Within transition-state theory on r2SCAN+rVV10, the reaction Ru(tmm)(CO)3 → Ru(tmm)(CO)2* + CO (Ru(tmm)(CO)3 = tricarbonyl(trimethylenemethane)ruthenium) at a full inhibitor layer of tris(dimethylamino)(methyl)silane (bound by SiMe(NMe2)3 + H* → SiC5H15N2* + C2H7N; 1.4 per nm²) on amorphous SiO2 with 4.1 OH per nm² (1.45 nm² cell, gas at 10 Pa) (remark: not checked against measurements; one patch of a glass that a learned potential made; the slab has a lower form; with estimated vibrations) is found to have an Arrhenius Ea of the reaction from the adsorbed state at 250 °C of 1.85 eV, a log10 A (s⁻¹), reaction from the adsorbed state, 250 °C of 11.9, a decadic logarithm of the rate coefficient in s⁻¹ for reaction out of the adsorbed state at 250 °C of -5.9, a log10 of the back-reaction rate constant in s⁻¹ at 250 °C of 11.7 and a lg of the reactive collision probability at the surface at 250 °C of -18.4.